Formula, Space group, System, Functional, Result
LiAsO2, P4mm, on the lattice of LiSbO2, PBE+D3(BJ), lowest optical phonon at the zone centre (negative if imaginary) -300.2 cm⁻¹; mean electronic relative permittivity 6.937; long-wavelength refractive index (mean over directions) 2.634
3R-MoS2, -, P = 1 GPa, DFT (LDA), lowest optical phonon at the zone centre (negative if imaginary) 297.1 cm⁻¹